formula & space group & system & functional & remark & result & observed \\
\hline
Sr2CuCrO3S & Pmmn & spins up-down-up-down & PBEsol+U & - & largest spin moment on one atom 2.345 μB; energy relative to the parallel start -1.268 meV per Cr atom & - \\
CdPb4S4Se & R3m, no. 160 & - & DFT (r2SCAN) & - & lattice constant a 4.181 Å; lattice constant c 51.23 Å; density 7.377 g/cm³; mean distance to the nearest neighbour 2.926 Å; shortest distance from Pb to its first shell of neighbours 2.966 Å; longest distance from Pb to its first shell of neighbours 3.059 Å & - \\
HfSn2PtSe8 & P2/m, no. 10 & - & r2SCAN+D3(BJ) & - & computed band gap 0.54 eV & - \\
K5AgO2Se & P4/mmm, no. 123 & uniaxial strain ∥ [001]: +2%, transverse dimensions constant & r2SCAN+rVV10 & doubtful & hole mass (harmonic mean over directions) 2.327 m_e & - \\
Co2Pt4AuNi & P4mm, no. 99 & - & MS1 & - & density of states within about 0.2 eV of the Fermi level 0.672 states/eV per atom; spin polarisation near the Fermi level -42.50 %; largest spin moment on one atom 2.133 μB & - \\
Nb2Mn3Al & P4/mmm, no. 123 & - & DFT (PBEsol) & - & density of states within about 0.2 eV of the Fermi level 1.012 states/eV per atom; spin polarisation near the Fermi level -74.68 %; largest spin moment on one atom 0.797 μB & - \\
Pd6CuAuIn2 & P-1, no. 2 & under biaxial strain of +1.6% in the (001) plane & HSEsol+SOC & - & computed band gap 0.00 eV & - \\
SrIn2O4 & R-3m, no. 166 & fixed SrBi2O4 cell & TASK & - & computed band gap 1.81 eV & unstrained SrIn2O4 (tunnel structure, Pnma): band gap 3.6 eV \\
AuPF6 & Fm-3m, no. 225 & - & SevenNet-0 (machine-learned potential) & - & volume 18.4 Å³ per atom & - \\
GaAlN2 & P3m1, no. 156 & ordered, space group P3m1, 38% unlike pairs & LAK & doubtful: it includes the strain energy of another functional's geometry & energy relative to the P3m1 order with 25% unlike pairs 0.631 meV/atom & - \\
CO2 & P42/mnm, no. 136 & 2 GPa & r2SCAN+D3(BJ) & - & mean electron mass 0.76 electron masses & - \\
V4GaPb & P4/mmm, no. 123 & - & MS0 & - & reflectance at 589 nm 51.54 %; refractive index at 589 nm 3.879; extinction coefficient at 589 nm 2.866; refractive index at 193 nm 1.484; extinction coefficient at 193 nm 2.545 & - \\